Compound, System, Method, Remark, Ground-state partial charge on silicon from Bader analysis [e], Bader charge difference Δq of Si (defective minus pristine crystal) [e]
alpha-quartz silicon(IV) oxide, "oxygen–silicon divacancy, charge 0, atom: Si with 4 O at 1.61 to 1.69 Å, 1.4 Å from the defect", r2SCAN meta-GGA, the pair came apart as it relaxed, 3.21, -0.02